Computed values

Crystal & Case & Functional & Remark & Intensity-weighted average harmonic wavenumber [cm-1] \\
\hline
SiO$_2$(101) (α-cristobalite, 4.9 single silanols/nm²) & band of the symmetric C-H stretch of CH2 bonded to C and O (3 modes per cell) at the reacting site after the step O-H* + Hf(OEt)4 → O-Hf(OEt)3* + EtOH, 1.6 nm² cell & PBEsol & such values missed their lab check in r2SCAN+rVV10; the product may have lower forms & 2913 \\